Simulation summary

The reaction B(C2H5)3(g) + NH2* → NH(B(C2H5)2)* + C2H6(g) (exchange with a surface group; the two bonds swap partners) at a surface Al atom on (10-10)-oriented AlN surface, otherwise free of adsorbates (an adjacent N capped with H, A_cell = 1.23 nm²) was studied in r2SCAN+rVV10 (remark: not checked against measurements), where its E_ads before reaction (negative = bound) equals -1.85 eV, its reaction energy from separated reactants to separated products equals -1.82 eV, its reaction energy ΔEr before product desorption, referenced to the separated reactants equals -2.33 eV and its gaseous product desorption energy equals 0.51 eV.

The etch step (*O)3SiF + HF(g) + iPrOH(g) → (*O)2SiF2 + *OH + CH3(CH(CH3)(OH))(g) (HF breaking the Si-O back bond, with iPrOH as the proton's relay) on amorphous SiO2 surface with a coverage of 4.1 OH/nm² (cleavage of the 1.61 Å bond of the Si initially coordinated by F at 1.58 Å and O at 1.60, 1.61 and 1.63 Å, cell area 1.45 nm²) was studied in HSE06-D3(BJ)//r2SCAN+rVV10 with a CCSD(T) cluster correction (remark: not checked against measurements; one patch of a glass that a learned potential made; one site of one small amorphous model; the reference surface relaxed to a lower form; the surface is metastable, as it has a lower form), where its energy of co-adsorption of both molecules prior to reaction (exothermic negative) equals -1.38 eV.

Sr on Hf's site next to Ti on Hf's site in monoclinic HfO2 in P21/c (charge -1, spin 1/2, about C1 symmetry) was studied in HSE06 (remark: this charge is never the stable one), where its total net spin on hafnium atoms equals -0.02 electrons, its total net spin on oxygen atoms equals 1.03 electrons, its total net spin on strontium atoms equals 0.01 electrons and its total net spin on titanium atoms equals -0.02 electrons.

a HfSSe (S-Hf-Se from the bottom) on ZrS2 bilayer in AbC AbC stacking (stacking notation starts at the bottom, capitals mark anions, common in-plane lattice imposed on the layers) was studied in HSE06 on r2SCAN+rVV10 geometries (remark: not checked against measurements), where its Ev(Γ) vs. top-surface vacuum level equals -6.366 eV, its layer-projected weight of the valence band maximum (VBM) on layer 1 from the bottom equals 0.00 %, its layer-projected weight of the valence band maximum (VBM) on layer 2 from the bottom equals 100 %, its conduction band minimum at M relative to the top vacuum level equals -5.114 eV, its layer 1 character of the conduction-band minimum (bottom layer = 1) equals 98 % and its layer 2 character of the conduction-band minimum (bottom layer = 1) equals 2 %.

perovskite BaTiO3 with 1 In for Ti and 1 Nb for Ti in 8 formula units (lowest arrangement found, stress-free, space group Cm, pseudocubic axes a ≤ b ≤ c) was studied in LDA (remark: not checked against measurements), where its lattice parameter along the a axis equals 3.978 angstrom, its b equals 3.978 angstrom, its lattice parameter c equals 4.022 angstrom, its V/f.u. equals 63.65 Å3, its ⟨B–X–B⟩ angle (B = octahedral cation, X = bridging anion) equals 174.2 deg and its largest absolute difference between a cell angle and 90° equals 0.1 deg.

Within r2SCAN-D4//ωB97X-D3(BJ), the gas-phase dissociative ionization e⁻ + BMe2(NiPr2) → BMe(NiPr2)⁺ + CH3 + 2 e⁻ (remark: not checked against measurements) is found to have a thermochemical threshold at 0 K of 9.14 eV.

C diffusion along the coincidence interface of Mo(110) with N-terminated wurtzite AlN(000-1) (commensurate 6:5 interface supercell, rotated 19.5°, AlN strained 1.4%/-0.6%) was studied in r²SCAN (remark: this method missed its lab check; an idealized interface), where its energy of substitutional C relative to the lowest-energy C configuration there equals 0.01 eV.

Within optB88-vdW//rev-vdW-DF2, CHCHCHCC* → CCHCHCC* + H* on Ir(100) (remark: not checked against measurements) is found to have a ΔE_rxn (species adsorbed separately) of 0.26 eV.

Within PBEsol ΔSCF on r2SCAN geometries, a substitutional Mg impurity at the Si site paired with a substitutional P impurity at the C site (Mg_Si–P_C) in 4H-SiC in #186 (4H polytype, charge -1, on the C site with 4 Si at 1.89 Å and the Si site with 4 C at 1.88 to 1.89 Å, atom: P with 3 Si at 2.12 to 2.13 Å and 1 Mg at 2.32 Å, part of the defect) (remark: such values missed their lab check, which had only other elements) is found to have a P 2p core-level shift with respect to P_Si in the +1 charge state of -4.30 eV.

the gas-phase reaction of RhCl(CO) with H2S giving the oxidative-addition product RhH(SH)Cl(CO) was studied in PBE0-D3(BJ)//ωB97X-D3(BJ) (remark: the same calculation in ωB97M-V missed its lab check on activation energies), where its Δ‡H at 298 K (triplet PES, referenced to separated reactants) equals 21.2 kJ mol⁻¹.

Within harmonic transition-state theory on optB88-vdW//rev-vdW-DF2, the surface reaction Ru(acac)2(CO)2* -> Ru(acac)(CO)2* + acac* on the (10-15) surface of Ru precovered with 5.9 Al per nm² (1.69 nm² cell, acac: acetylacetonate) (remark: the same calculation in rev-vdW-DF2 missed its lab check on clean surfaces' barriers; the barrier may be too high, as the path starts above the reactants' lowest state; an earlier saddle may be higher; may be too fast, as any rise to the separated fragments isn't counted) is found to have a log10 of the forward rate constant in s⁻¹ at 200 °C of 6.3, a log10 of the forward rate constant in s⁻¹ at 300 °C of 7.4, a log10 of the forward rate constant in s⁻¹ at 400 °C of 8.1 and a log10 of the reactive sticking coefficient at 300 °C of 0.0.

Within binary-encounter-Bethe (BEB) theory on G0W0 levels//ωB97X-D3(BJ), gaseous TiCl3(OSiH3) (name: trichloro(siloxo)titanium) (remark: not checked against measurements) is found to have a maximum total electron-impact ionization cross section of 19.0 Å² and an incident electron energy at maximum ionization cross section of 72 eV.